Q: What does r2SCAN+rVV10 with HSE06 band edges give for cubic SrCl2(111)/cubic PbS(111) (remark: this method missed its lab check)?
A: The conduction band offset Ec(SrCl2) − Ec(PbS) is 2.42 eV.